At the r2SCAN+rVV10 level, single sodium atom on free-standing graphene with a C monovacancy under a 2% biaxial tensile strain (remark: this method missed its lab check; the saddle is unconfirmed) shows a saddle-point energy for permeation relative to the free atom of 2.68 eV and an E_f of the penetration transition state (μ_Na = bulk Na) of 3.81 eV.
At the rev-vdW-DF2 on r2SCAN+rVV10 geometries level, one rhodium atom on an unsupported 1T-phase HfSe₂ monolayer with one selenium vacancy on the upper side (remark: the same calculation in r2SCAN+rVV10 missed its lab check; may not be converged) shows a saddle-point energy for permeation relative to the free atom of -4.93 eV and an energy difference between the penetration transition state and an adatom on the pristine sheet, positive if the transition state is higher of -0.25 eV.
According to HSE06+rVV10 on r2SCAN+rVV10 geometries, single Ir atom on S-deficient freestanding monolayer 1H-MoS₂, two neighbouring S atoms removed from the top surface (remark: the same calculation in r2SCAN+rVV10 missed its lab check; the highest hop lies on one face, not in the crossing) has a saddle-point energy for permeation relative to the free atom of -2.03 eV and an energy difference between the penetration transition state and an adatom on the pristine sheet, positive if the transition state is higher of 1.00 eV.
According to rev-vdW-DF2 on r2SCAN+rVV10 geometries, one Ni atom on free-standing monolayer 1T-PtSe2 with one Pt vacancy (remark: the same calculation in r2SCAN+rVV10 missed its lab check) has a saddle-point energy for permeation relative to the free atom of -3.55 eV.